Q: What does DFT-PBEsol give for the band of the skeletal bend at C bonded to two C, N and two W (mixed with the skeletal bend at CH bonded to two C and two W; skeletal bend at CH bonded to two C and W; the highest in wavenumber of 3 such; one mode per cell) at the reacting site after the step aniline → NHPh* + H* (aniline dissociates at a bond to H) on bare (110)-oriented W (1.1 nm² per periodic cell) (remark: such values missed their lab check in r2SCAN+rVV10; the product may have lower forms)?
A: The harmonic frequency ω is 510 cm^-1.

Task: estimate the DFT-PBEsol result for the band of the bend of OH bonded to Si (mixed with the Si-O stretch of O bonded to B and Si; Si-O stretch of OH bonded to Si; 2 modes per cell) at the reacting site after the step O-H* + BCl3 → O-BCl2* + HCl on α-cristobalite SiO2(101) surface with 4.9 single silanol groups per nm² (1.6 nm² per periodic cell) (remark: such values missed their lab check in r2SCAN+rVV10; the product may have lower forms).
Answer: harmonic freq. (intensity-weighted avg.) 863 cm^-1

Q: What does r²SCAN+rVV10 give for the band of the Ru-C stretch of C bonded to O and Ru (one mode per cell) at the reacting site after the step CoCp(CO)2 → Co(C5H5)(CO)* + CO* on bare Ru(0001) (1.0 nm² cell) (remark: such values missed their lab check in r2SCAN+rVV10; the product may have lower forms)?
A: The harmonic frequency ω is 494 cm^-1 and the harmonic vibrational frequency upon H-to-D isotopic substitution is 494 cm^-1.

Task: estimate the DFT (r2SCAN) result for a nearest-neighbor Hf_La–Si_La pair in A-lanthanum oxide (charge +2, at a 4-fold site of O, C1 but nearly Cs symmetry, further mode above the host's phonon bands: the only one, largest on an O with 1 Hf, 3 La and 4 O as neighbours).
Answer: harmonic frequency ω 598 cm^-1

Task: estimate the rev-vdW-DF2 result for the band of the bend of OH bonded to Al (mixed with the Al-O stretch of OH bonded to Al; 4 modes per cell) at the reacting site before the step O-H* + MoO2Cl2 → O-MoO2Cl* + HCl on AlN(10-10) with 1 ML OH atop surface Al and 1 ML H atop surface N (one per site) (0.9 nm² per periodic cell).
Answer: harmonic freq. (intensity-weighted avg.) 825 cm^-1

Task: estimate the rev-vdW-DF2 result for the band of the antisymmetric C-H stretch of CH3 bonded to O (4 modes per cell) at the reacting site after the step N-H* + Si(nPr)(OMe)3 → N-Si(nPr)(OMe)2* + MeOH on β-Si3N4(0001) covered with NH2 (6.0 nm⁻²) and NH (6.0 nm⁻²) (1.5 nm² per periodic cell) (remark: such values missed their lab check in r2SCAN+rVV10; the product may have lower forms).
Answer: harmonic freq. (intensity-weighted avg.) 2978 cm^-1

Q: What does RPBE at r²SCAN's lattice give for Ga on Al's site next to interstitial H in θ-Al2O3 in C2/m (charge -1, C1 symmetry, local vibrational mode: the 2nd highest of 3)?
A: The harmonic frequency ω is 1782 cm^-1.

Q: What does rev-vdW-DF2 give for the band of the antisymmetric Si-C stretch of CH3 bonded to Si (mixed with the rock of CH3 bonded to Si; 2 modes per cell) at the reacting site after the step Ge-H* + SiMe3(NMe2) → Ge-SiMe3* + HNMe2 on hydrogen-terminated germanium (111) with one hydrogen atom on every surface atom (1.2 nm² per periodic cell) (remark: the product may have lower forms)?
A: The harmonic freq. (intensity-weighted avg.) is 675 cm^-1.

Task: estimate the DFT-PBEsol result for the band of the bend of CH bonded to two C and Pt (mixed with the C-C stretch of CH bonded to two C and Pt; the 2nd highest in wavenumber of 4 such; one mode per cell) at the reacting site after the step Pt(MeCp)Me3 → C9H15Pt* + H* (Pt(MeCp)Me3 dissociates at a C-H bond of the ring's methyl) on bare (111)-oriented Ir (1.0 nm² per periodic cell) (remark: such values missed their lab check in r2SCAN+rVV10; the product may have lower forms).
Answer: harmonic frequency ω 1035 cm^-1

Task: estimate the DFT-PBEsol result for the band of the Mo-O stretch of O bonded to Ga and Mo (the higher in wavenumber of 2 such; one mode per cell) at the reacting site after the step O-MoO2Cl* + H2O → O-MoO2(OH)* + HCl (earlier: MoO2Cl2 binds at O-H and loses Cl as HCl) on amorphous InGaZnO4 with 6.9 OH/nm² (1.2 nm² per periodic cell) (remark: such values missed their lab check in r2SCAN+rVV10; one small patch, and a learned potential made the glass; the product may have lower forms).
Answer: harmonic frequency ω 903 cm^-1

Task: estimate the DFT-PBEsol result for the band of the symmetric Mo-Cl stretch of Cl bonded to Cu and Mo (one mode per cell) at the reacting site after the step MoOCl4 → MoOCl3* + Cl* on bare Cu(111) (0.9 nm² cell) (remark: such values missed their lab check in r2SCAN+rVV10; the product may have lower forms).
Answer: harmonic frequency ω 316 cm^-1

Task: estimate the PBEsol at r²SCAN's lattice result for a nearest-neighbor C_O–F_O pair in bixbyite indium oxide in Ia-3 (charge -1, C1 symmetry, local vibrational mode: the 2nd highest of 3) (remark: its lab check passed, but had no case like this; may lie within the host's longitudinal optical band).
Answer: harmonic frequency ω 641 cm^-1

Task: estimate the DFT (r2SCAN) result for a nearest-neighbor Ge_C–C_i pair in diamond (carbon) (charge -1, Cs symmetry, local vibrational mode: the highest of 5 found about its light atoms, mainly a stretch of C-C) (remark: the defect has a further local mode, which wasn't calculated).
Answer: harmonic frequency ω 1853 cm^-1, harmonic frequency with ¹³C substituted for ¹²C at the defect C atom 1816 cm^-1 and wavenumber ν̃ in the harmonic approximation (C-13 replacing one C-12 atom 1.32 Å away from the defect's C) 1824 cm^-1

Q: What does HSE06 at r²SCAN's lattice give for O on F's site next to a vacancy of F in CaF2 in Fm-3m (charge -1, C2v symmetry, local vibrational mode: the 3rd highest of 3) (remark: may lie within the host's longitudinal optical band)?
A: The harmonic frequency ω is 461 cm^-1.

Q: What does DFT-PBEsol give for a nearest-neighbor Re_Mo–H_i pair in molybdenite (molybdenum disulfide) in P6_3/mmc (2H polytype, at the measured lattice, charge 0, Cs symmetry, local vibrational mode: the 3rd highest of 3, a bend or wag of H across its bond to S)?
A: The harmonic frequency ω is 670 cm^-1.

Task: estimate the HSE06 at r²SCAN's lattice result for N_i in ZB gallium arsenide (charge +1, Cs symmetry, local vibrational mode: the highest of 3, mainly a stretch of Ga-N) (remark: the structure may be metastable in r2SCAN).
Answer: ω_harm (64-site cell, 1 k-point) 714 cm^-1

Task: estimate the r²SCAN+rVV10 result for the band of the antisymmetric Zn-F stretch of F bonded to two Zn (mixed with the antisymmetric Zn-O stretch of O bonded to four Zn; antisymmetric Zn-F stretch of F bonded to three Zn; 9 modes per cell) on fluorinated wurtzite ZnO(10-10), with 11.9 F per nm² (1.3 nm² per periodic cell) (remark: such values missed their lab check in r2SCAN+rVV10).
Answer: harmonic freq. (intensity-weighted avg.) 418 cm^-1

Task: estimate the DFT (r2SCAN) result for a nearest-neighbor Ta_Hf–H_i pair in ordered Hf0.5Zr0.5O2 in Pc (polar orthorhombic phase, Hf and Zr in alternate (001) planes, charge -1, C1 symmetry, local vibrational mode: the 3rd highest of 3).
Answer: harmonic frequency ω 1005 cm^-1

Task: estimate the HSE06 at r²SCAN's lattice result for a nearest-neighbor V_Ge–H_i pair in rutile germanium dioxide (charge -3, Cs symmetry, local vibrational mode: the highest of 2, mainly a stretch of O-H).
Answer: harmonic frequency ω 3465 cm^-1

Q: What does rev-vdW-DF2 give for the band of the umbrella of CH3 bonded to C (2 modes per cell) at the reacting site after the step ZnEt2 → ZnEt* + Et* on bare Rh(111) (1.0 nm² cell) (remark: such values missed their lab check in r2SCAN+rVV10; the product may have lower forms)?
A: The harmonic freq. (intensity-weighted avg.) is 1355 cm^-1.

Task: estimate the HSE06 at r²SCAN's lattice result for a nearest-neighbor C_Si–H_i pair in β-silicon carbide (3C polytype, charge +1, C3v symmetry, local vibrational mode: the 2nd highest of 4, 2-fold degenerate) (remark: may lie within the host's longitudinal optical band).
Answer: ω_harm (90-site cell, 1 k-point) 1032 cm^-1

Task: estimate the DFT-PBEsol result for the band of the twist of SiH2 bonded to C and Ge (mixed with the rock of CH3 bonded to Si; one mode per cell) at the reacting site after the step SiH3CH3(g) → SiH2CH3* + H* (at two bonded surface atoms (bare Ge and bare Ge)) on otherwise H-terminated Si(110) (1.3 nm² per periodic cell) (remark: the product may have lower forms).
Answer: harmonic frequency ω 574 cm^-1

Task: estimate the DFT-PBEsol result for the band of the in-plane vibration of H bonded to three Mo (mixed with the up-and-down vibration of H bonded to three Mo; the higher in wavenumber of 2 such; one mode per cell) at the reacting site after the step N2H4 → NHNH2* + H* (N2H4 dissociates at a bond to H) on Mo(110), with half a layer of O in threefold hollows (2×1) (1.1 nm² cell) (remark: such values missed their lab check in r2SCAN+rVV10; the product may have lower forms).
Answer: harmonic frequency ω 906 cm^-1

Q: What does r²SCAN+rVV10 give for the band of the O-H stretch of OH bonded to Hf (one mode per cell) at the reacting site before the step O-H* + MoOCl4 → O-MoOCl3* + HCl on hydroxylated monoclinic HfO2(-111) with terminal and bridging OH densities of 2.3 and 2.3 nm⁻² respectively (1.3 nm² per periodic cell) (remark: such values missed their lab check in r2SCAN+rVV10; other bonds also changed, which the equation doesn't show)?
A: The harmonic frequency ω is 3809 cm^-1, the anharmonic wavenumber ν̃_anh (Morse approximation) is 3623 cm^-1 and the harmonic vibrational frequency upon H-to-D isotopic substitution is 2772 cm^-1.